Compound  Case  Functional  Remark  O 1s binding energy shift in the initial-state approximation, relative to the O mean in the pristine film [eV]  ΔE_B(O 1s, initial state) with respect to the same site in the defect-free cell [eV]
a-In–Ga–Zn–O with cation ratio In:Ga:Zn = 3:1:1  O atom (bonded to 1 In, 1 Ga and 1 Zn; 2.64 Å from the defect) at an O vacancy (charge 0; the missing O was bonded to 1 In and 2 Ga; nearest metals In at 1.5 Å, Ga at 1.6 Å, Ga at 2.4 Å, Zn at 2.7 Å and In at 3.4 Å)  r2SCAN  not checked against measurements; a learned potential made the glass; with the core hole its sign may differ  -0.04  0.27
In2O3 in the amorphous phase  O atom (bonded to 3 In; 2.65 Å from the defect) at an O vacancy with one H 2.5 Å away (charge -1; as H on metal; the missing O was bonded to 3 In; the metals nearest to the vacant site are In at 1.7 Å, In at 2.0 Å, In at 2.5 Å, In at 3.3 Å and In at 4.0 Å)  r2SCAN  not checked against measurements; a learned potential made the glass; it may ionize in a larger cell; metals trap two of the electrons, and in HSE06 such forms are almost never as stable as charge +1; without the cell's charged background, about 0.2 eV higher per unit of positive charge; with the core hole its sign may differ  -0.30  0.31